First-principles data

* a single Pd adatom at an A step (with a square microfacet) of Au(111): transition-state theory on r2SCAN+rVV10 (remark: this method missed its lab check on barriers; only a scale, as the barrier is under 3 kT) rate constant k(400 °C) per path for terrace hops 1.1e+11 s⁻¹
* single Cr adatom at a square-microfacet (A-type) step on the Rh(111) surface: transition-state theory on RPBE with PBEsol's prefactor (remark: the same calculation in r2SCAN+rVV10 missed its lab check on barriers; only a scale, as the barrier is under 3 kT) rate constant k(250 °C) per path for terrace hops 2.3e+11 s⁻¹, rate constant k(400 °C) per path for terrace hops 4.1e+11 s⁻¹
* a single W adatom at a B step (with a triangular microfacet) of Re(0001): transition-state theory on RPBE with r2SCAN+rVV10's prefactor (remark: the same calculation in r2SCAN+rVV10 missed its lab check on barriers) rate constant k(25 °C) per path for terrace hops 880000 s⁻¹, rate constant k(100 °C) per path for terrace hops 1.7e+07 s⁻¹, rate constant k(250 °C) per path for terrace hops 4.9e+08 s⁻¹, rate constant k(400 °C) per path for terrace hops 3.2e+09 s⁻¹
* single Mn adatom at a square-microfacet (A-type) step on the Ir(111) surface: transition-state theory on RPBE with r2SCAN+rVV10's prefactor (remark: the same calculation in r2SCAN+rVV10 missed its lab check on barriers) rate constant k(25 °C) per path for terrace hops 3.6e+09 s⁻¹, rate constant k(100 °C) per path for terrace hops 1.3e+10 s⁻¹, rate constant k(250 °C) per path for terrace hops 5.9e+10 s⁻¹
* single Mn adatom at a square-microfacet (A-type) step on the Al(111) surface: transition-state theory on RPBE with r2SCAN+rVV10's prefactor (remark: the same calculation in r2SCAN+rVV10 missed its lab check on barriers; the adatom is metastable, as it's lower once it enters or rearranges the surface; only a scale, as the barrier is under 3 kT) rate constant k(25 °C) per path for terrace hops 4.6e+11 s⁻¹, rate constant k(100 °C) per path for terrace hops 6.2e+11 s⁻¹, rate constant k(250 °C) per path for terrace hops 8.9e+11 s⁻¹, rate constant k(400 °C) per path for terrace hops 1.1e+12 s⁻¹
* single Bi adatom at a square-microfacet (A-type) step on the Pd(111) surface: transition-state theory on PBEsol (remark: the same calculation in r2SCAN+rVV10 missed its lab check on barriers; only a scale, as the barrier is under 3 kT) rate constant k(100 °C) per path for terrace hops 7.4e+10 s⁻¹, rate constant k(250 °C) per path for terrace hops 1.7e+11 s⁻¹, rate constant k(400 °C) per path for terrace hops 2.8e+11 s⁻¹